Calculations on tetragonal NNiSnSr (P4/nmm, no. 129) with SevenNet-0 (machine-learned potential) yield a K_0 of 81 GPa.
With DFT-PBEsol, we obtain for Sr4ZnAu (P4/mmm) a K_0 of 23 GPa.
Calculations on monoclinic AgAu2Ni (Cm, no. 8) with DFT-r2SCAN yield a K_0 of 148 GPa.
With DFT-r2SCAN, we obtain for monoclinic AsGe2Mg2P3 (C2, no. 5) a K_0 of 69 GPa.